PBEsol predicts that the (100) facet of BaMgAg [P4/nmm] (d_slab = 9.4 Å) has a work function φ of 2.85 eV.
r2SCAN+D3(BJ) gives the (110) facet of MgYPdAg [F-43m] (d_slab = 7.2 Å) a work function φ of 3.50 eV.
PBEsol gives the (100) facet of Ta3Mo [Pmma] (d_slab = 11.5 Å) a work function φ of 4.81 eV.
rev-vdW-DF2 predicts that the (010) surface of CaMg5Sn6 [C2/m] (21.5 Å film) has a work function φ of 4.05 eV.
PBEsol gives the (010) facet of Ba3In4Ge2 [C2/m] (d_slab = 7.1 Å) a work function φ of 3.05 eV.
r2SCAN predicts that the (11-20) surface of TaCu2 [P6/mmm] (8.4 Å film) has a work function φ of 4.98 eV.
HISS+SOC predicts that the (11-20) surface of Y3Sb2Se [P-3m1] (4.2 Å film) has a work function φ of 3.19 eV.
r2SCAN+SOC predicts that the (10-11) facet of Pt2Ag3 [R-3m] (d_slab = 7.2 Å) has a work function φ of 4.73 eV.
r2SCAN gives the (010) facet of K2Ni3S4 [Fddd] (d_slab = 9.9 Å) a work function φ of 4.15 eV.
HSE06 gives the (100) facet of Ca3Ir2B [C2/c] (d_slab = 4.5 Å) a work function φ of 3.18 eV.
BEEF-vdW predicts that the (11-20) facet of AgInSn [R3m] (d_slab = 8.4 Å) has a work function φ of 4.22 eV.
r2SCAN+SOC gives the (10-11) facet of GaSb [R-3m] (d_slab = 11.1 Å) a work function φ of 4.60 eV. As measured, GaSb (zincblende, F-43m) has a work function of 4.76 eV.
HSE06 predicts that the (110) facet of BaCuMnSe3 [Cmcm] (d_slab = 11.4 Å) has a work function φ of 4.48 eV.
LDA gives a freestanding sheet of SnGe2Te3 [P3m1] (2 monolayers) (remark: doubtful) a work function φ of 3.97 eV.
LDA gives the (100) surface of YCo2Si2 [I4/mmm] (7.7 Å film) a work function φ of 4.50 eV.
r2SCAN predicts that the (100) facet of Sc4TiO4Se4 [C2/m] (d_slab = 13.1 Å) has a work function φ of 4.00 eV.
r2SCAN gives the (010) facet of K2N2Cl [C2/m] (d_slab = 8.4 Å) a work function φ of 1.46 eV.
PBEsol+SOC gives the (100) facet of HfMoO4 [Cmmm] (d_slab = 6.7 Å) (remark: doubtful) a work function φ of 4.77 eV.
r2SCAN predicts that the (110) facet of Ta2MoCo [P4/mmm] (d_slab = 4.5 Å) has a work function φ of 4.45 eV.
LDA predicts that a thin (100)-oriented layer of YNi2Zn4 (ca. 10 Å thick, in the ordered crystal's own setting, outermost Zn sites occupied by Mg) has a work function φ of 3.72 eV.
HSE03 predicts that the (11-20) facet of Ti3WAl2C2 [P3m1] (d_slab = 4.5 Å) has a work function φ of 3.78 eV.
r2SCAN gives the (100) surface of ScRhCu2 [I4/mmm] (3.7 Å film) a work function φ of 3.40 eV.
HSE06 gives a thin (010)-oriented layer of RhCu5 (approx. thickness 7 Å, Pt instead of the outermost Cu) a work function φ of 5.56 eV.
HSE06 gives the (100) facet of CaIrSn3 [I4mm] (d_slab = 9.5 Å) a work function φ of 4.04 eV.
HSE06 predicts that a thin (0001)-oriented layer of YbAl2Ge2 (approx. thickness 14 Å, Cd instead of the outermost Al) has a work function φ of 4.23 eV.
HSEsol gives the (110) surface of La8Zn [I4/mmm] (7.5 Å film) a work function φ of 2.91 eV.
r2SCAN+D3(BJ)-ATM predicts that the (101) facet of Rh5AgIn4 [P4/mmm] (d_slab = 9.4 Å) has a work function φ of 3.93 eV.
HSE03 predicts that the (110) surface of CaZrIr2 [P4/mmm] (4.5 Å film) has a work function φ of 3.54 eV.
r2SCAN+rVV10 gives the (10-10) surface of Sc3RhNi2Sn3 [P-62m] (18.8 Å film) a work function φ of 3.87 eV.
r2SCAN+SOC gives the (101) surface of NbPt3Al2 [P4/mmm] (13.7 Å film) a work function φ of 4.59 eV.
PBEsol predicts that the (110) facet of ScVFe2 [P4/mmm] (d_slab = 6.2 Å) (remark: doubtful) has a work function φ of 4.12 eV.
r2SCAN+SOC predicts that the (110) surface of MgYPdAu [F-43m] (9.6 Å film) has a work function φ of 3.35 eV.